Computed values

* KNaSi7 [P3m1]: PET-OMat-S (machine-learned potential) formation energy from the elements 0.23 eV atom⁻¹
* CoNiB2 [Pmn21]: revTPSS (remark: doubtful: it includes the strain energy of another functional's geometry) formation energy from the elements -0.38 eV atom⁻¹
* InGaNAs [I212121]: SevenNet-0 (machine-learned potential) formation energy from the elements -0.01 eV atom⁻¹
* RbBr [F-43m]: revPBE+D3(BJ) formation energy from the elements -1.88 eV atom⁻¹ [experiment: RbBr (cubic, Fm-3m): formation enthalpy = -394.6 kJ/mol (298 K)]
* LaLuAl2O6 [R32]: optB88-vdW formation energy from the elements -3.63 eV atom⁻¹
* Ta4Nb2C3N3 [P-62m]: PBE+rVV10L formation energy from the elements -0.78 eV atom⁻¹
* TaNbN2 [C2]: MACE-MPA-0 (machine-learned potential) formation energy from the elements -1.09 eV atom⁻¹
* Ru2Si [Pnma]: PET-OMat-S (machine-learned potential) formation energy from the elements -0.38 eV atom⁻¹
* Hg2ZnTe3 [Imm2]: DFT-PBEsol formation energy from the elements -0.35 eV atom⁻¹
* CuAuGe2 [Pmn21]: DFT-PBEsol formation energy from the elements 0.06 eV atom⁻¹
* Hg6SeTe5 [Cm]: PBE+D3 (remark: doubtful: it includes the strain energy of another functional's geometry) formation energy from the elements -0.09 eV atom⁻¹
* Pb4C3Ge [P-4m2]: DFT-PBEsol formation energy from the elements 1.25 eV atom⁻¹
* Ru2Ge3 [P-3m1]: WC (remark: doubtful: it includes the strain energy of another functional's geometry) formation energy from the elements -0.13 eV atom⁻¹
* ZrW5N6 [C2/m]: DFT-r2SCAN (remark: doubtful: it includes the strain energy of another functional's geometry) formation energy from the elements -0.28 eV atom⁻¹
* Pb2ZrTiO6 [R3m]: MACE-MPA-0 (machine-learned potential) formation energy from the elements -2.52 eV atom⁻¹
* Sr4VO6 [R-3c]: PBE+U formation energy from the elements -2.99 eV atom⁻¹
* Ag3Cu5O4 [C2]: DFT-PBEsol formation energy from the elements -0.30 eV atom⁻¹
* Ru4SiPb [P-6m2]: DFT-r2SCAN (remark: doubtful: it includes the strain energy of another functional's geometry) formation energy from the elements 0.36 eV atom⁻¹
* TaNbC2 [P-6m2]: DFT-PBEsol (remark: doubtful: it includes the strain energy of another functional's geometry) formation energy from the elements -0.44 eV atom⁻¹
* AgGaSeTe [R3m]: DFT (LDA) formation energy from the elements 0.02 eV atom⁻¹
* Mn4InAlB4 [Cmmm], spins ferromagnetic: DFT-PBEsol formation energy from the elements -0.35 eV atom⁻¹
* Sc2YInN4 [Pmm2]: DFT-PBEsol formation energy from the elements -1.43 eV atom⁻¹
* TiRu2IrO8 [P2/m]: r²SCAN+rVV10 (remark: doubtful: it includes the strain energy of another functional's geometry) formation energy from the elements -1.69 eV atom⁻¹
* In2SbAs [P-4m2]: SevenNet-0 (machine-learned potential) formation energy from the elements -0.16 eV atom⁻¹